Computed values

r2SCAN ΔSCF on r2SCAN+rVV10 geometries gives a surface Al atom (bonded to 3 N, and to C of the adsorbate; 1.7 Å below the adsorbate-free surface's top heavy atom; Al-N 1.90 to 1.91 Å, Al-adsorbate C 2.08 Å) beside intact adsorbed GaMe3 on AlN(0001), with three F for every four top Al atoms (coverage 1.00 per nm²) (remark: its lab check passed, but had no case like this; the slab has an unscreened polarization field; at best metastable, as a reacted form is lower; a bond of the surface opens) an Al 2p3/2 final-state shift vs. the substrate line of 0.04 eV.